Computed values

formula & space group & case & theory & remark & result \\
\hline
beta-silicon nitride & - & Zn in an interstitial position & r2SCAN, against HSE06's band edges & - & donor level below the CBM 2.73 eV; acceptor level above the VBM 5.49 eV; deepest defect level measured from the nearest band edge 2.73 eV \\
HgAg2SiTe2Se2 & C2 & Ga in an interstitial position & r2SCAN+rVV10, against HSE06's band edges & - & donor level below the CBM 0.15 eV; acceptor level above the VBM 0.85 eV; deepest defect level measured from the nearest band edge 0.30 eV \\
ZrSe2 (zirconium diselenide) & P-3m1 & Zn in an interstitial position & a hydrogen-like model (on r2SCAN+rVV10's band mass) & a hydrogen-like estimate & donor level below the CBM 0.01 eV; deepest defect level measured from the nearest band edge 0.03 eV \\
TeSe & P1 & Zn in an interstitial position & r2SCAN+rVV10, against HSE06's band edges & - & donor level below the CBM 0.49 eV; deepest defect level measured from the nearest band edge 0.49 eV \\
Zr3TiO8 & I-42m & interstitial Cd & r2SCAN, against HSE06's band edges & - & donor level below the CBM 0.36 eV; deepest defect level measured from the nearest band edge 1.09 eV \\
ordered MgSe0.75S0.25 & R3m & P atom occupying a Se lattice site & r2SCAN+rVV10, against HSE06's band edges & - & donor level below the CBM 3.11 eV; acceptor level above the VBM 1.47 eV; deepest defect level measured from the nearest band edge 1.47 eV; defect-related photoluminescence (PL) peak energy 1.67 eV; defect capture barrier E_b (classical) 1.24 eV \\
X2-scandium oxyorthosilicate & - & Li in an interstitial position & r2SCAN, against HSE06's band edges & - & donor level below the CBM 1.03 eV; deepest defect level measured from the nearest band edge 1.03 eV \\
ordered MgGe0.5Si0.5N2 & Pmn21 & S in an interstitial position & r2SCAN, against HSE06's band edges & - & donor level below the CBM 3.13 eV; deepest defect level measured from the nearest band edge 0.83 eV \\
AlCd2AgTe4 & I-42m & Fe in an interstitial position & r2SCAN+rVV10, against HSE06's band edges & - & donor level below the CBM 0.27 eV; acceptor level above the VBM 1.73 eV; deepest defect level measured from the nearest band edge 0.44 eV \\
PbS3 & P21/m & Na in an interstitial position & r2SCAN+rVV10, against HSE06's band edges & - & donor level below the CBM 0.35 eV; deepest defect level measured from the nearest band edge 0.25 eV \\
Bi4As2S3 & P-3m1 & N in an interstitial position & r2SCAN+rVV10, against HSE06's band edges & - & donor level below the CBM 0.64 eV; acceptor level above the VBM 0.27 eV; deepest defect level measured from the nearest band edge 0.27 eV \\
Sc4Hf3O12 & P-1 & interstitial Al & r2SCAN, against HSE06's band edges & - & donor level below the CBM 0.74 eV; acceptor level above the VBM 5.28 eV; deepest defect level measured from the nearest band edge 0.94 eV \\